Calculated properties

Q: What does r²SCAN give for rhombohedral Bi₃FeMnO₁₄Sb₃ (R3̄m, rhombohedral) (remark: not the ground state)?
A: The formation enthalpy is -1.57 eV atom⁻¹.